DFT results

| Crystal | Symmetry | Case | Method | Remark | Result |
|---|---|---|---|---|---|
| amorphous In2O3 | - | reaction In-O + CH3OH → In-OCH3 + H-O of one molecule with one In-O bond, mean over 3 typical bonds | r2SCAN on r2SCAN+rVV10 geometries | the same calculation in r2SCAN+rVV10 missed its lab check on reaction energies; a learned potential made the glass; the search is unsure in glasses with a metal; many such bonds gave no path; at some sites the attacked bond doesn't fully break; at some sites it includes a lasting rearrangement of the glass | reaction energy (from the free gas and the empty glass, negative if favourable) 3.58 eV |
| cobalt metal | P63/mmc | F bound to a monovacancy, ferromagnetic phase, 9 Co in the first coordination shell of F | RPBE | - | Bader charge of F -0.71 e; Bader volume of F 9.3 Å³; magnetic moment of F 0.12 μB; change in total magnetic moment from the perfect crystal -0.5 μB |
| clean (-111) face of HfO2 in the monoclinic phase | - | C atom (bonded to 3 H and Si; one of 3 alike) of intact adsorbed SiHMe3, surface concentration Γ = 0.76 nm⁻² | r2SCAN ΔSCF on r2SCAN+rVV10 geometries | its lab check passed, but had no case like this | core-level C 1s binding energy (from the vacuum level of the adsorbate-free surface, calibrated to one measured line) 289.75 eV |
| outward C migration at the Ni-terminated (100) surface of Ni2Si in its δ phase | - | b < a < c, 1.9×10¹⁴ C atoms/cm², outward from the best site 2.15 to 4.3 Å down to the best site in the top 2.15 Å | rev-vdW-DF2 + harmonic transition-state theory | not checked against measurements; the saddle leads to a state with a displaced host atom | log10 of the rate constant in s⁻¹ (200 °C) 5.5; log10 of the rate constant in s⁻¹ (300 °C) 6.8; log10 of the rate constant in s⁻¹ (400 °C) 7.8 |
| gas-phase ligand-exchange reaction Ti(CH3)Cl3 + SiH2I2 → Ti(CH3)Cl2I + SiH2ClI | - | - | ωB97X-D3(BJ) | - | Ti-I distance (new bond in the first product) 2.52 Å; Ti-I Mayer bond order (new bond in the first product) 1.22; Hirshfeld charge on the Ti in the first product 0.39 e; Si-Cl distance (new bond in the second product) 2.04 Å; Si-Cl Mayer bond order (new bond in the second product) 1.18; Hirshfeld charge on the Si in the second product 0.30 e |
| Si0.5Ge0.5(100)-(2×1) surface, each dimer atom capped by one F | - | etch step (*Ge)(*GeF)(*Si)SiF + F(g) → (*Ge)(*GeF)SiF2 + *Si• (F• breaking the Si-Si back bond), site with one Si atom initially bonded to one F (1.59 Å), one Si (2.36 Å) and two Ge (2.39, 2.47 Å), 1.22 nm² surface cell | RPBE//r2SCAN+rVV10 | not checked against measurements; its electronic state is in doubt; one random arrangement of the alloy | reaction energy (from the separated reactants to the product, at the best site found) -3.42 eV |
| m-zirconium(IV) oxide | - | carbon dopant on an oxygen site neighboring a magnesium dopant on a zirconium site, energetically preferred configuration in each charge state | DFT (r2SCAN) | its two charges lie on unlike sites or axes; not checked against measurements | transition level above valence band (+2/0) 2.72 eV; pressure coefficient of the transition level's height above the valence band (+2/0) 9 meV/GPa; pressure coefficient of the transition level's depth below the conduction band (+2/0) -8 meV/GPa |
| wurtzite gallium mononitride | - | phosphorus dopant on a nitrogen site neighboring a vacant gallium site, charge state -3, Cs symmetry | DFT (r2SCAN) | - | mean distance from P to 3 Ga neighbours (for the defect's P) 2.234 Å; net spin moment 0 μB |
| Ti2AlC | P63/mmc | Pt migration by the interstitial mechanism | DFT (r2SCAN) | - | magnetic moment of Pt (at the transition state) 0 μB; relaxation volume (at the transition state) 12.3 Å³; shortest Pt-Al distance (at the transition state) 2.31 Å; shortest Pt-Ti distance (at the transition state) 2.58 Å |
| clean Cu(111) | - | C atom (in C6H18N3Ti; bonded to 3 H and N; one of 6 alike) of the adsorbed product of the step Ti(NMe2)4 → Ti(NMe2)3* + NMe2*, surface concentration Γ = 1.14 nm⁻² | PBEsol ΔSCF on r2SCAN+rVV10 geometries | not checked against measurements; the product may have lower forms | core-level C 1s binding-energy shift (relative to C bonded to 3 H and N in gaseous Ti(NMe2)4, a mean over 8 such atoms, after adding the adsorbate-free surface's work function) -0.43 eV |
| short-circuited Au/PbZr0.5Ti0.5O3/Au heterostructure (tetragonal P4mm film, all layers (001)-oriented) | - | 17 cation planes thick, ending in PbO, ordered alloy, fcc Au strained to fit the film, abrupt single-domain model | PBEsol with a finer k-mesh on r2SCAN+rVV10 geometries | the same calculation in r2SCAN+rVV10 missed its lab check; includes any change in the interface's bonding | change in the electron barrier on polarization switching (pointing away from the electrode minus toward it) 1.08 eV |
| gas-phase dissociation Mg(OH)(dmap) → Mg(dmap) + OH | - | dmap: 1-dimethylamino-2-propoxo | B2GP-PLYP-D3(BJ)//ωB97X-D3(BJ) | not checked against measurements | bond dissociation energy at 0 K 4.91 eV |